Computed values

YRhAu$_{2}$ [No. 119]
functional: DFT (LDA)
remark: doubtful: it includes the strain energy of another functional's geometry
E$_{f}$: -0.63 eV/atom

Ag$_{4}$SnSb [No. 123]
functional: PET-OMAD-S (machine-learned potential)
E$_{f}$: 0.04 eV/atom

Cs$_{4}$Co$_{2}$Se$_{3}$SF$_{2}$ [No. 8]
functional: r2SCAN+rVV10
remark: doubtful: it includes the strain energy of another functional's geometry
E$_{f}$: -1.40 eV/atom

Ca$_{2}$Pd$_{6}$Sn [No. 164]
functional: PET-MAD-S 1.6 (machine-learned potential)
E$_{f}$: -0.61 eV/atom

V$_{2}$Nb$_{2}$C$_{3}$Si [No. 156]
functional: TM
remark: doubtful: it includes the strain energy of another functional's geometry
E$_{f}$: -0.60 eV/atom

NbVO4 [Cmcm]
functional: DFT-PBEsol
remark: doubtful: two programs disagree under PBEsol
E$_{f}$: -2.42 eV/atom

CaGa$_{2}$As$_{2}$O$_{7}$ [No. 155]
functional: DFT-PBEsol
E$_{f}$: -1.89 eV/atom

Mo$_{3}$Al$_{2}$C [No. 213]
functional: r2SCAN+SOC
E$_{f}$: -0.22 eV/atom

BaSrPt$_{2}$Al$_{12}$ [No. 139]
functional: DFT-PBEsol
E$_{f}$: -0.48 eV/atom

IrPt$_{3}$ [No. 129]
functional: DFT (r2SCAN)
remark: doubtful: it includes the strain energy of another functional's geometry
E$_{f}$: 0.02 eV/atom

Ag$_{5}$Se$_{4}$ [No. 87]
functional: DFT-PBEsol
E$_{f}$: 0.04 eV/atom

MgNiSi [No. 62]
functional: hybrid DFT (HSE06)
remark: doubtful: it includes the strain energy of another functional's geometry
E$_{f}$: -0.43 eV/atom

TaSn$_{2}$ [No. 180]
functional: DFT (LDA)
remark: doubtful: it includes the strain energy of another functional's geometry
E$_{f}$: 0.01 eV/atom

In$_{2}$Sn$_{5}$ [No. 71]
functional: DFT (LDA)
remark: doubtful: it includes the strain energy of another functional's geometry
E$_{f}$: 0.06 eV/atom

KIBr [C2/m]
functional: MACE-MPA-0 (machine-learned potential)
E$_{f}$: -1.30 eV/atom

La$_{3}$Al$_{3}$Ga [No. 44]
functional: PET-MAD-S 1.6 (machine-learned potential)
remark: doubtful: it relaxed to a cell whose proportions differ from the given one's by over 8%
E$_{f}$: -0.54 eV/atom

TiW$_{2}$Al$_{9}$ [No. 69]
functional: DFT (LDA)
E$_{f}$: -0.26 eV/atom

AgCu$_{2}$MnSe$_{4}$ [No. 121]
functional: DFT (LDA)
remark: doubtful: it includes the strain energy of another functional's geometry
E$_{f}$: -0.15 eV/atom

Ca$_{2}$O$_{2}$Cl$_{3}$ [No. 12]
functional: DFT-PBEsol
E$_{f}$: -1.93 eV/atom

As4Sb4TeSe5 [P2/m]
functional: mBEEF
remark: doubtful: it includes the strain energy of another functional's geometry
E$_{f}$: -0.02 eV/atom

CaLaPd$_{4}$Ge$_{2}$ [No. 187]
functional: PET-OMat-S (machine-learned potential)
E$_{f}$: -0.75 eV/atom

ZrPt$_{6}$Zn$_{5}$ [No. 65]
functional: PET-OMAD-S (machine-learned potential)
E$_{f}$: -0.68 eV/atom

K$_{2}$MgZrSe$_{3}$S [No. 6]
functional: DFT (r2SCAN)
E$_{f}$: -1.60 eV/atom

LiTaIrAl [No. 216]
functional: r2SCAN+SOC
remark: doubtful: it includes the strain energy of another functional's geometry
E$_{f}$: -0.76 eV/atom

TaW3Mo2N6 [P3m1]
functional: DFT-PBEsol
E$_{f}$: -0.32 eV/atom

VMo$_{4}$Ir$_{5}$ [No. 123]
functional: r2SCAN+SOC
remark: doubtful: it includes the strain energy of another functional's geometry
E$_{f}$: -0.36 eV/atom

ScMnGe [No. 139]
functional: DFT (r2SCAN)
remark: doubtful
E$_{f}$: -0.64 eV/atom

ZnHg$_{3}$S$_{4}$ [No. 186]
functional: DFT (r2SCAN)
E$_{f}$: -0.38 eV/atom

Zr$_{3}$ZnIn$_{2}$ [No. 123]
functional: vdW-DF-cx
remark: doubtful: it includes the strain energy of another functional's geometry
E$_{f}$: -0.34 eV/atom

V3Mo [Immm]
functional: r2SCAN+rVV10
E$_{f}$: -0.08 eV/atom

Sc$_{2}$In$_{4}$Te$_{3}$S$_{5}$ [No. 6]
functional: PET-OMAD-S (machine-learned potential)
remark: doubtful: it includes the strain energy of another functional's geometry
E$_{f}$: -0.81 eV/atom

TiMoSi [No. 62]
functional: vdW-DF2
remark: doubtful: it includes the strain energy of another functional's geometry
E$_{f}$: -0.39 eV/atom